trigonal ordered Mg0.5Hg0.5Se0.5Te0.5 (P3m1, #156) | MACE-MPA-0 (machine-learned potential) | elastic modulus C44: 13.57 GPa | VRH Poisson's ratio: 0.327 | longitudinal wave speed c_L in a polycrystal: 3.232 km s⁻¹ | S-wave velocity of the polycrystalline material: 1.641 km s⁻¹ | Θ_D (elastic): 171.2 K
Ga2PAs (P3m1), at 1.5 GPa | PBE | minimum optical phonon frequency ω_min at the Γ point (imaginary modes negative): 62.78 1/cm
Ga5AlP3As3 (Cm), +2% uniaxial strain along [100], other dimensions held | HSE06@PBE | calculated smallest valence-to-conduction band gap at the same k-point: 1.762 eV
tetragonal Cu3AsSe4 (I-42m, #121), +1% biaxial strain parallel to (001) | PET-OMat-S (machine-learned potential) | volume per atom: 22.2 Å^3/atom
NiSb2Te4, sheet | PBEsol | workfunction: 4.32 eV
CuVP2S6 (C2) | rev-vdW-DF2 | volume per atom: 18.9 Å^3/atom
monoclinic AgV3O8 (P21/m, #11) | r2SCAN | largest on-site spin moment: 0.000 Bohr magnetons
Cd7S3Se2Te2 (Imm2) | PBE | calculated smallest valence-to-conduction band gap at the same k-point: 0.352 eV
tetragonal TiSi5N8 (I-4, #82), at 3 GPa | GFN1-xTB (tight binding) | m_e*: 3.77 m₀
orthorhombic ordered In0.5Ga0.5Se (I222, #23) | PBE | unit-cell edge length a: 6.618 angstrom | b: 7.994 angstrom | c-axis lattice parameter: 8.083 angstrom | ρ: 5.320 g/cm^3 | average nearest-neighbor distance: 2.699 angstrom | shortest In nearest-neighbour distance: 2.640 angstrom
Hf2VN3 (Immm), spins alternating (001) planes | r2SCAN | average DOS within approximately ±0.4 eV of the Fermi level: 0.291 states/eV per atom | largest on-site spin moment: 1.736 Bohr magnetons
rhombohedral ordered InP0.5As0.5 (R3m, #160) | MS2 | formation enthalpy: -0.21 eV per atom